Relaxed structures from a DFT study of a Ge vacancy near the interface of HfO2/SiO2 on Si0.75Ge0.25(001) strained to Si

They can include metastable forms and reference structures, such as a clean host or a free molecule. Learned potentials proposed many of the starting structures, and made any amorphous part.

A periodic cell (Ge43H8Hf66O260Si200), relaxed in HSE06:
577
Lattice="10.8885 10.8885 0 -10.8885 10.8885 0 1.0626 -0.3853 38.1647" pbc="T T T"
O -7.936 13.324 0.12
O 2.808 13.679 0.118
O -2.617 18.99 0.15
O -2.694 8.18 0.192
Si -1.46 9.243 0.233
O -8.567 10.786 0.197
Si -9.202 12.308 0.153
Si 3.999 14.79 0.247
Si 1.965 6.99 0.301
Si 4.041 9.335 0.294
Si 1.585 12.63 0.346
Si -6.88 14.576 0.259
Si -1.473 20.138 0.251
Si -3.868 7.083 0.399
Si -3.715 17.831 0.417
Si 2.005 18.199 0.432
Si -1.719 3.504 0.517
Si -3.391 12.653 0.501
Si 7.466 12.68 0.514
Si -1.763 14.422 0.505
Si -7.99 9.463 1.057
Si 0.209 8.087 1.502
Ge 2.809 10.917 1.539
Si 3.011 5.38 1.617
Ge 5.549 8.122 1.648
Ge -5.607 8.428 1.554
Si 5.635 13.666 1.623
Si 3.013 16.467 1.649
Si 0.11 18.947 1.593
Ge 0.163 2.513 1.68
Ge -2.661 5.393 1.692
Si -2.398 10.914 1.667
Si 8.439 10.902 1.663
Si -5.193 13.615 1.653
Ge -2.628 16.222 1.749
Ge 0.048 13.626 1.786
H -7.341 11.371 2.265
Si -1.126 6.742 2.94
Ge -3.947 9.594 2.949
Si 4.274 12.233 2.933
Ge 1.514 4.078 2.96
Si 1.488 9.487 2.956
Ge 6.97 9.556 2.994
Ge 1.535 15.105 2.995
Si -1.162 17.589 3.016
Si 1.552 20.21 3.009
Si -3.975 4.061 3.134
Si 4.285 6.712 3.084
Si -6.542 6.817 3.105
Si -6.48 12.269 3.079
Si -1.118 1.212 3.161
Si -1.138 12.157 3.191
Si -3.992 14.943 3.167
Ge -2.533 8.122 4.314
Si 2.881 8.143 4.341
Ge 2.912 13.604 4.342
Si -2.531 2.668 4.402
Si 0.16 5.42 4.383
Si -10.569 10.793 4.429
Si 5.578 10.895 4.378
Ge -7.96 13.595 4.389
Ge -2.519 19.008 4.377
Si -5.237 5.454 4.5
Si -7.985 8.077 4.463
Si 0.243 10.807 4.47
Si -5.236 10.882 4.473
Si -2.556 13.567 4.453
Si -5.265 16.329 4.525
Si 0.17 16.346 4.472
Si 1.531 6.784 5.706
Si -1.179 9.479 5.748
Si 6.975 12.213 5.727
Si -1.11 20.36 5.743
Si -1.172 4.047 5.775
Si 4.247 4.077 5.806
Si -3.858 6.797 5.824
Si 7.01 6.796 5.843
Si -6.62 9.497 5.802
Si 4.252 9.498 5.752
Si -9.297 12.209 5.811
Si -3.893 12.225 5.813
Si 1.574 12.226 5.794
Si -1.174 14.939 5.808
Si 4.253 14.967 5.764
Si 1.543 17.656 5.818
Ge 0.156 8.093 7.133
Ge 8.372 10.849 7.103
Ge 5.611 13.572 7.12
Si 0.2 2.69 7.154
Si -2.492 5.431 7.167
Ge 2.879 5.454 7.156
Si -5.239 8.149 7.183
Si 5.629 8.166 7.169
Ge -2.52 10.844 7.164
Si -7.933 10.888 7.189
Si 2.945 10.89 7.154
Ge -5.288 13.577 7.167
Si 0.2 13.575 7.173
Si -2.503 16.324 7.186
Ge 2.904 16.295 7.191
Ge 0.168 18.995 7.191
Si -1.162 1.33 8.514
Ge -3.905 4.082 8.535
Si 1.528 4.068 8.543
Si 4.293 6.788 8.54
Ge 1.542 9.521 8.517
Si 7.008 9.504 8.539
Si -1.149 12.214 8.542
Si -6.578 6.771 8.551
Si -1.176 6.759 8.589
Ge -9.334 9.53 8.558
Si -3.888 9.495 8.572
Si -6.607 12.224 8.599
Si 4.287 12.22 8.564
Si 1.533 14.935 8.568
Ge -3.907 14.978 8.561
Si -1.185 17.649 8.609
Si 2.932 2.763 9.903
Si 0.196 5.412 9.946
Si 5.607 5.443 9.948
Si -2.534 8.143 9.944
Ge 2.944 8.145 9.948
Si 8.343 8.153 9.941
Si 0.144 10.844 9.916
Si -5.205 10.88 9.941
Si 5.689 10.885 9.917
Si 11.02 10.861 9.913
Si 2.945 13.628 9.905
Ge 8.35 13.55 9.941
Ge -7.931 8.134 9.959
Ge -2.537 13.549 9.955
Si 0.198 16.297 9.953
Si 5.622 16.316 9.95
Si 1.538 1.364 11.128
Si 1.552 12.233 11.132
Si -1.198 4.079 11.277
Si -3.913 6.792 11.281
Si 1.55 6.774 11.324
Si 6.966 6.802 11.279
Si -6.523 9.523 11.288
Si 4.368 9.527 11.27
Si 9.68 9.513 11.348
Si -1.194 14.965 11.285
Si 1.552 17.659 11.328
Si 4.292 4.084 11.357
Si -1.203 9.505 11.353
Si -3.896 12.196 11.402
Si 6.991 12.198 11.391
Si 4.298 14.961 11.356
Ge 0.158 2.627 12.543
Ge -7.942 10.962 12.502
Ge 2.959 10.954 12.509
Ge 0.166 13.505 12.538
Ge -2.567 5.442 12.688
Si 2.966 5.508 12.704
Si 0.198 8.145 12.682
Ge -5.209 8.156 12.748
Ge 5.673 8.162 12.745
Ge -2.571 16.335 12.681
Si 2.97 16.389 12.702
Si 0.195 19.038 12.674
Si -2.558 10.829 12.801
Si 8.326 10.833 12.797
Si -5.24 13.591 12.76
Si 5.654 13.586 12.762
Ge 1.552 4.046 13.878
Si -9.258 9.563 13.868
Si 1.639 9.557 13.873
Ge 1.556 14.928 13.875
Si -1.16 6.817 14.07
Si -6.615 12.192 14.067
Si -1.125 12.172 14.061
Si 4.281 12.188 14.072
Si 9.757 12.175 14.061
Si -3.917 14.965 14.149
Si -1.161 17.708 14.063
Si 4.226 6.889 14.185
Si 6.971 14.963 14.154
Si 4.226 17.774 14.183
Ge -3.862 9.488 14.346
Ge 7.025 9.49 14.343
Si 2.628 2.475 15.227
Si 0.01 5.179 15.222
Si 2.632 13.36 15.228
Si 0.012 16.069 15.211
Si 0.539 0.15 15.292
Si -2.193 2.938 15.313
Si -7.642 8.746 15.343
Si 0.544 11.035 15.293
Si -2.19 13.829 15.305
Si -5.054 5.733 15.446
Si 5.837 5.733 15.444
Si 3.251 8.745 15.352
Si -5.843 10.393 15.383
Si 5.05 10.391 15.392
Si -2.643 7.799 15.629
Si 8.247 7.8 15.623
O 1.553 1.353 15.728
O 1.558 12.238 15.73
O -1.09 4.07 15.781
O -1.089 14.963 15.772
O -3.827 6.715 15.889
O 7.062 6.717 15.885
H 0.771 5.784 16.333
H 0.772 16.678 16.321
O 3.051 3.273 16.574
O -2.728 13.07 16.648
O 3.054 14.161 16.573
O 0.305 10.221 16.7
O 8.16 13.065 16.656
O 0.3 21.113 16.699
O 2.479 8.633 16.828
H -5.603 10.819 16.791
H 5.297 10.816 16.799
O 2.475 19.524 16.819
O 5.121 5.376 16.864
O 5.113 16.271 16.866
O -1.992 8.048 17.121
O -1.989 18.936 17.115
Si 1.279 9.346 17.677
Si 1.277 20.237 17.673
Si 2.587 3.363 18.117
Si -3.026 13.59 18.148
Si 2.587 14.25 18.116
O -4.415 14.416 18.06
O 6.478 14.429 18.054
O 1.069 3.969 18.235
O -0.85 5.898 18.167
Si 7.859 13.593 18.154
O 1.07 14.855 18.233
O -0.846 16.787 18.165
Si 5.314 4.63 18.273
Si 5.311 15.522 18.273
Si -1.098 7.485 18.36
O 0.333 8.235 18.371
Si -1.097 18.374 18.356
O 0.333 19.125 18.369
O -1.662 3.457 18.635
O -1.662 14.348 18.63
O -8.222 12.778 18.745
O 2.666 12.775 18.742
O 3.826 4.197 18.78
Si -0.387 4.475 18.806
O -8.931 10.252 18.83
O 1.955 10.25 18.836
O 3.825 15.082 18.781
Si -0.385 15.363 18.804
O -3.415 12.369 19.106
O 7.455 12.383 19.119
O -4.957 5.56 19.448
O 5.942 5.556 19.445
Si -8.837 11.63 19.679
Si 2.053 11.631 19.68
O -1.868 7.74 19.792
O -1.87 18.625 19.786
O 0.548 1.249 20.045
O 0.551 12.14 20.048
O -4.227 10.07 20.13
O 6.654 10.073 20.135
O -0.177 4.707 20.378
Si -3.361 11.43 20.403
Si 7.52 11.432 20.408
O -0.176 15.594 20.376
O -1.771 11.138 20.621
O 9.111 11.139 20.609
Si -4.52 5.184 20.963
O -7.977 11.457 21.028
O 2.914 11.461 21.029
Si -4.511 16.074 20.962
Si -0.511 1.023 21.215
O -3.078 4.533 21.244
Si -0.506 11.914 21.221
O -3.071 15.421 21.249
Si -1.697 7.983 21.388
Si -1.692 18.871 21.381
Hf -4.899 8.793 21.452
Hf 5.991 8.795 21.46
O 5.267 15.049 21.601
O -5.619 15.055 21.596
O -4.526 6.656 21.662
O 6.371 6.659 21.658
O 3.238 5.766 21.832
O -0.542 8.945 21.786
O -3.833 12.104 21.783
O 7.057 12.098 21.795
O 3.243 16.651 21.838
O -0.531 19.83 21.766
Hf -1.189 4.458 21.985
O 4.145 8.233 22.031
Hf -1.181 15.349 21.989
O -0.867 2.408 22.055
O -6.742 8.231 22.055
O -0.859 13.299 22.061
O -1.581 6.57 22.231
O -3.048 8.553 22.196
O 7.851 8.555 22.196
O -1.573 17.46 22.229
O 2.844 3.154 22.33
O 1.551 7.714 22.314
O 2.843 14.04 22.335
O 1.551 18.593 22.318
Si 3.878 4.375 22.354
Si 3.878 15.26 22.362
O 0.142 0.276 22.496
Si 3.011 7.197 22.53
O 0.154 11.17 22.502
Si 3.01 18.079 22.541
O -5.478 10.259 22.729
O 5.411 10.259 22.741
Hf -7.764 11.927 22.936
Hf 3.128 11.93 22.936
O 0.377 4.811 23.304
Hf 0.695 9.242 23.295
O 0.383 15.695 23.316
Hf 0.691 20.126 23.29
O -8.304 9.96 23.443
O 2.593 9.964 23.449
Hf -3.324 6.634 23.485
Hf -3.313 17.528 23.483
Hf -4.317 11.744 23.672
Hf 6.571 11.741 23.686
O -6.003 12.832 23.72
O 4.882 12.829 23.735
O 1.572 1.826 23.875
O 1.582 12.715 23.892
O 3.834 4.606 24.008
O -4.432 5.011 23.99
O 3.832 15.49 24.018
O -4.423 15.906 23.984
Hf -0.463 1.548 24.108
O -2.046 4.87 24.107
Hf -0.454 12.44 24.118
O -2.038 15.759 24.109
O 3.346 7.219 24.203
O -5.017 7.61 24.209
O 5.875 7.615 24.198
O -2.486 12.877 24.159
O 8.395 12.879 24.161
O 3.342 18.1 24.213
Hf 1.832 3.837 24.329
Hf -6.45 9.196 24.279
Hf 4.44 9.201 24.291
Hf 1.835 14.725 24.347
O 0.567 7.837 24.823
O 0.568 18.721 24.824
Hf -0.471 6.041 24.882
O -2.168 7.448 24.933
O -0.247 10.621 24.901
O 10.627 10.615 24.89
Hf -0.468 16.927 24.895
O -2.166 18.332 24.943
O -4.677 10.165 25.044
Hf 5.035 5.926 25.145
O 6.213 10.162 25.06
O -7.188 11.234 25.208
O 3.706 11.227 25.234
Hf -3.395 14.502 25.171
Hf 7.489 14.503 25.177
Hf 5.031 16.811 25.16
O 0.106 3.074 25.411
O 0.114 13.959 25.43
O 1.368 5.492 25.608
O 1.371 16.38 25.623
O -4.321 12.575 25.675
O 6.566 12.574 25.689
Hf -6.359 13.092 25.85
Hf 4.529 13.084 25.869
O 2.705 3.014 26.042
O 2.708 13.906 26.068
O -5.308 14.906 26.086
O 5.576 14.903 26.101
Hf 2.149 7.323 26.17
O -7.19 8.788 26.18
O 3.704 8.779 26.187
Hf 2.15 18.212 26.18
O -4.194 6.275 26.485
O 6.691 6.285 26.488
O 3.748 6.032 26.664
O -2.283 9.785 26.675
O 8.604 9.77 26.682
O 3.75 16.927 26.686
O -1.106 6.01 26.759
O -1.102 16.901 26.773
Hf -2.589 7.592 26.93
Hf 8.3 7.588 26.944
Hf 10.521 10.439 26.944
Hf -4.068 10.663 26.9
Hf 6.824 10.652 26.919
O 1.443 0.785 26.999
O 1.281 9.131 27.034
Hf -0.363 10.436 26.954
O 1.458 11.671 27.032
O 1.269 20.017 27.03
O -2.909 3.764 27.07
Hf -7.881 10.488 27.05
Hf 3.017 10.477 27.075
O -2.906 14.655 27.064
O -0.973 1.467 27.193
O -0.954 12.354 27.211
Hf 0.928 2.724 27.314
Hf 0.943 13.611 27.336
O -6.204 11.804 27.488
O 4.685 11.8 27.514
O -4.387 8.831 27.689
O 6.501 8.835 27.729
Hf -4.384 4.927 28.056
Hf -4.376 15.826 28.053
O 1.935 6.905 28.223
O -0.913 7.95 28.169
O 1.939 17.806 28.241
O -0.92 18.828 28.196
O 7.254 12.038 28.345
O -3.629 12.052 28.323
O -0.509 3.929 28.354
O -0.505 14.816 28.366
O 2.242 3.79 28.469
Hf -2.015 13.401 28.535
Hf 8.868 13.398 28.535
O 2.235 14.698 28.504
Hf 3.378 5.474 28.646
O -5.977 14.595 28.623
O 4.901 14.586 28.641
O -2.867 6.189 28.697
Hf 3.374 16.376 28.681
O -2.865 17.072 28.708
Hf -0.935 5.873 28.899
Hf -0.932 16.758 28.919
O -5.664 6.411 29.007
O 5.212 6.412 29.005
O 2.774 9.72 29.036
O -8.14 9.75 29.016
O -0.263 10.338 29.034
O 10.609 10.341 29.022
Hf 0.833 8.519 29.135
Hf 0.818 19.412 29.144
Hf -5.284 12.799 29.348
Hf 5.588 12.783 29.365
O 0.902 1.884 29.493
Hf -5.099 8.347 29.516
O 0.927 12.777 29.534
Hf 5.768 8.344 29.558
O -3.586 14.37 29.567
O 7.292 14.363 29.566
O -5.468 10.51 29.77
O 5.4 10.495 29.815
O -7.152 12.429 30.028
O 3.728 12.412 30.073
O 0.169 6.953 30.269
O 0.176 17.832 30.286
Hf 2.338 2.976 30.353
O -1.622 12.769 30.424
O 9.258 12.771 30.426
Hf 2.36 13.881 30.389
O 2.874 5.111 30.525
O -3.487 8.25 30.502
O 7.381 8.215 30.539
Hf -7.265 10.406 30.632
O 2.907 16.009 30.572
Hf 3.607 10.374 30.687
Hf 0.009 11.386 30.741
Hf 10.878 11.387 30.733
O -1.353 4.661 30.907
O -1.33 15.549 30.933
O -6.477 8.506 30.99
O 0.912 9.368 31.045
O 0.867 20.26 31.049
O 4.415 8.49 31.065
O -5.029 13.399 31.397
O 5.848 13.399 31.409
Hf -2.95 14.138 31.558
Hf 7.922 14.139 31.554
O 1.945 0.886 31.7
O 1.049 3.693 31.823
O 1.95 11.741 31.77
O 1.076 14.587 31.858
Si -0.317 4.509 32.125
Si -3.167 8.43 32.071
Si 7.72 8.416 32.102
O 3.509 3.402 32.207
O -3.828 4.937 32.221
Si -0.293 15.394 32.152
O -3.811 15.818 32.242
O -1.716 7.864 32.349
Hf 0.274 7.88 32.303
O 3.509 14.289 32.258
Hf 0.277 18.762 32.319
O 2.398 7.221 32.42
O -1.006 10.99 32.431
O 9.881 11.008 32.441
O 2.405 18.115 32.399
O -1.712 18.743 32.37
O -3.425 9.969 32.46
O 7.473 9.963 32.469
Hf 2.506 5.194 32.602
Si -6.058 13.505 32.661
Si 4.833 13.496 32.686
Hf 2.537 16.1 32.674
O 0.347 5.825 32.767
O -7.683 9.872 32.766
O -3.067 12.604 32.794
O 7.81 12.606 32.79
O 0.369 16.704 32.817
O -4.387 7.608 32.864
O 6.516 7.601 32.923
O 3.222 9.845 32.868
Hf -6.803 7.997 33.031
O -6.64 12.024 33.011
O 4.257 12.015 33.05
O 4.743 5.961 33.105
Hf 4.057 7.954 33.13
Si -2.474 11.142 33.078
Si 8.409 11.148 33.084
Si -8.151 11.387 33.088
O 4.729 16.871 33.083
O -1.141 3.617 33.236
Si -4.514 5.962 33.222
Si 2.751 11.366 33.156
O -1.113 14.475 33.245
Si 6.391 5.95 33.251
O -5.468 14.199 34.013
O 5.434 14.208 34.024
O 0.29 8.717 34.104
O 0.304 19.59 34.125
O 1.881 0.811 34.377
O 1.925 11.665 34.472
O 2.435 5.192 34.559
O -3.714 5.869 34.634
O 2.562 16.243 34.648
O -2.616 10.937 34.697
O 8.245 10.955 34.704
O -3.679 16.735 34.658
Si -0.933 3.443 34.895
Si -0.902 14.302 34.901
O 3.459 18.72 34.901
O 3.412 7.596 34.983
O 0.601 2.899 35.21
O 0.634 13.775 35.233
O -1.638 7.459 35.404
O -2.08 13.356 35.431
O 8.783 13.378 35.421
O -1.582 18.311 35.443
Si 1.928 1.954 35.532
O 3.468 2.51 35.462
O -1.307 4.903 35.465
Si -0.142 8.122 35.53
O 3.478 13.429 35.495
Si -5.793 13.634 35.525
Si 5.104 13.685 35.548
O -1.253 15.769 35.456
Si -2.437 6.073 35.624
Si 2.431 6.431 35.59
O -4.693 12.421 35.623
Si 1.957 12.834 35.601
Si -2.39 16.925 35.636
Si 2.571 17.546 35.608
Si -0.104 19.017 35.569
Si -3.084 12.102 35.711
Si 7.795 12.121 35.723
O 6.185 12.459 35.681
O 0.926 6.962 35.868
O 1.03 17.927 35.947
O -0.104 9.161 36.806
O -5.5 14.563 36.832
O 5.414 14.674 36.806
O -0.1 20.079 36.83
O 1.841 1.216 36.959
O 2.817 5.829 37.052
O -3.106 6.044 37.1
O 1.863 12.135 37.054
O -3.038 16.836 37.12
O 3.197 17.238 37.071
H 5.749 9.5 37.238
O -2.801 11.641 37.222
O 8.107 11.651 37.225
H -0.223 3.533 37.335
H -0.204 14.491 37.358
O 3.99 7.843 38.017
